First-principles data

H interstitial in amorphous Ga-Zn-O (Ga:Zn = 2:1) | HSE06 (remark: a learned potential made the glass; not checked against measurements; the RPA puts such levels lower in energy) | standard deviation over samples of the transition level (+1/-1, between each charge's most stable site, counting only the hydride at -1) 0.22 eV | standard deviation over samples of the transition level (+1/-1, between each charge's most stable site) 0.17 eV
V_O defect in amorphous In-Zn oxide, In/Zn = 1/1 | r²SCAN (remark: a learned potential made the glass; not checked against measurements; the RPA puts such levels lower in energy; some of its traps are shallow in r2SCAN, and may ionise in a larger cell) | standard deviation over samples of the transition level (+2/0, between each charge's most stable site) 0.12 eV
H interstitial in low-density amorphous InGaZnO$_4$ (5.53 g/cm³) | r²SCAN (remark: a learned potential made the glass; not checked against measurements; the RPA puts such levels lower in energy) | standard deviation over samples of the transition level (+1/-1, between each charge's most stable site, counting only the hydride at -1) 0.10 eV
interstitial hydrogen in amorphous indium gallium zinc oxide (In:Ga:Zn = 2:2:1) | DD-PBE0 (remark: a learned potential made the glass; not checked against measurements) | standard deviation over samples of the transition level (+1/-1, between each charge's most stable site, counting only the hydride at -1) 0.12 eV
V_O in a-In-Ga-Zn-O (In:Ga:Zn = 5:1:6) | HSE06 (relaxed in HSE06) (remark: a learned potential made the glass; not checked against measurements; the RPA puts such levels lower in energy; some of its traps are shallow in r2SCAN, and may ionise in a larger cell) | standard deviation over samples of the transition level (+2/0, between each charge's most stable site) 0.13 eV
H interstitial in amorphous In-Zn-O (In:Zn = 1:2) | HSE06 (remark: a learned potential made the glass; not checked against measurements; the RPA puts such levels lower in energy; some of its traps are shallow in r2SCAN, and may ionise in a larger cell) | standard deviation over samples of the transition level (+1/-1, between each charge's most stable site) 0.10 eV
interstitial H in amorphous In-Ga-Zn oxide (In:Ga:Zn = 10:1:1) | HISS (remark: a learned potential made the glass; not checked against measurements) | standard deviation over samples of the transition level (+1/-1, between each charge's most stable site, counting only the hydride at -1) 0.12 eV
interstitial hydrogen in amorphous indium gallium zinc oxide (In:Ga:Zn = 2:1:3) | HSE06 (remark: a learned potential made the glass; not checked against measurements; the RPA puts such levels lower in energy; some of its traps are shallow in r2SCAN, and may ionise in a larger cell) | standard deviation over samples of the transition level (+1/-1, between each charge's most stable site) 0.27 eV
interstitial hydrogen in amorphous indium gallium zinc oxide (In:Ga:Zn = 3:1:1) | HISS (remark: a learned potential made the glass; not checked against measurements) | standard deviation over samples of the transition level (+1/-1, between each charge's most stable site, counting only the hydride at -1) 0.11 eV